DFT results

We ran HISS+SOC on the (110) surface of YAgSnTe3 [P21/m] (7.6 Å film) and found that its ionization energy is 5.39 eV. We ran HSEsol on the PdMn₂Hf₃(110) surface [P4/mmm] (film thickness 4.5 Å) and found that its WF is 4.13 eV.